Task: estimate the PBEsol result for ordered CsMg₀.₅Cd₀.₅Br₃ in Fm3̄m, no. 225.
Answer: conduction-band effective mass 0.21 mₑ

Task: estimate the TASK result for ordered In₀.₂₅Al₀.₇₅P₀.₅Sb₀.₂₅As₀.₂₅ in Cm, no. 8.
Answer: conduction-band effective mass 0.26 mₑ

Q: What does r2SCAN give for SnZrSiGeO7 in P1 (remark: doubtful)?
A: The conduction-band effective mass is 1.73 mₑ.

Task: estimate the PBEsol+D3(BJ) result for NaAgS in P6₃/mmc, no. 194 (remark: doubtful: it relaxed to a cell whose proportions differ from the given one's by over 8%).
Answer: conduction-band effective mass 0.05 mₑ

Q: What does AM05 give for ZnCd₂Te₃ in Cmc2₁, no. 36?
A: The conduction-band effective mass is 0.07 mₑ.

Q: What does MVS give for Li₆BiSb in Pmmn, no. 59 (periodic 2/2 multilayer) (remark: doubtful)?
A: The conduction-band effective mass is 0.38 mₑ.

Q: What does PBEsol give for HgGaAlTe₃Se in P1, no. 1 (remark: doubtful)?
A: The conduction-band effective mass is 0.12 mₑ.

Task: estimate the MS1 result for LuInOSe₂ in P4/nmm, no. 129.
Answer: conduction-band effective mass 0.16 mₑ

Task: estimate the PBEsol result for Na3Ta2BiO9 in P-3m1.
Answer: conduction-band effective mass 0.46 mₑ

Task: estimate the PBEsol result for ordered Mg₀.₁₂₅Cd₀.₂₅Zn₀.₆₂₅Te in P3m1, no. 156.
Answer: conduction-band effective mass 0.09 mₑ

Task: estimate the r2SCAN result for K₂MoOF₅ in I4mm, no. 107 (remark: doubtful).
Answer: conduction-band effective mass 6.46 mₑ

Task: estimate the MS0 result for Cs₂Na₂HfTe₄ in C222, no. 21.
Answer: conduction-band effective mass 1.35 mₑ

Q: What does PBEsol give for Pb₄CdSe₂Te₃ in R3m, no. 160 (remark: doubtful)?
A: The conduction-band effective mass is 0.16 mₑ.

Task: estimate the r2SCAN+D3(BJ) result for Al₄SeS₃Cl₄ in P3m1, no. 156.
Answer: conduction-band effective mass 0.48 mₑ

Q: What does LDA give for CaMgSe₂ in R3m, no. 160?
A: The conduction-band effective mass is 0.73 mₑ.

Task: estimate the optB88-vdW result for KGeO₆I in P312, no. 149.
Answer: conduction-band effective mass 0.65 mₑ

Task: estimate the optPBE-vdW result for HgAl2SeTe3 in P1 (remark: doubtful).
Answer: conduction-band effective mass 0.15 mₑ

Task: estimate the r2SCAN result for MgZnCdO₃ in P1, no. 1.
Answer: conduction-band effective mass 0.24 mₑ

Q: What does PBEsol give for CsPdO₆Br in P312, no. 149?
A: The conduction-band effective mass is 1.51 mₑ.

Task: estimate the r2SCAN+rVV10 result for ordered InP₀.₂Sb₀.₈ in I4̄, no. 82 (remark: doubtful: the gap is so narrow that the bands may be inverted).
Answer: conduction-band effective mass 0.02 mₑ

Task: estimate the TASK result for Li₂CaPbBr₆ in R3, no. 146.
Answer: conduction-band effective mass 2.01 mₑ

Q: What does r2SCAN give for Sr₃Sc₄O₉ in R3̄, no. 148?
A: The conduction-band effective mass is 0.86 mₑ.

Q: What does r2SCAN+D3(BJ) give for ordered Rb₀.₅K₀.₅Sr₀.₇₅Ca₀.₂₅Bi in Fmm2, no. 42?
A: The conduction-band effective mass is 0.19 mₑ.

Q: What does MS2 give for NaLaSe2 in R-3m?
A: The conduction-band effective mass is 0.58 mₑ.